DFT results

| crystal | space group | case | theory | result |
|---|---|---|---|---|
| Nb11Ta | Immm, #71 | (010) plane strained biaxially by -1% | r2SCAN | a 4.615 Å; unit cell dimension b 9.507 Å; lattice parameter c 9.772 Å; density ρ 9.319 g/cm3; mean NN distance 2.821 Å; minimum distance from Nb to its nearest neighbors 2.813 Å |
| Hf3S2Se2Te2 | P3m1, #156 | - | r2SCAN+D3(BJ) | a 3.766 Å; lattice parameter c 18.96 Å; density ρ 7.221 g/cm3; mean NN distance 2.653 Å; minimum distance from Hf to its nearest neighbors 2.530 Å; longest center-to-vertex distance in the Hf coordination polyhedron 2.866 Å |